Simulation summary

Crystal & Symmetry & Case & Functional & V/N [Å3/atom] \\
\hline
Pb$_{2}$AlTaO$_{6}$ & P4/mmm & 33% unlike-species pairs, P4/mmm ordering & PET-OMAD-S (machine-learned potential) & 12.2 \\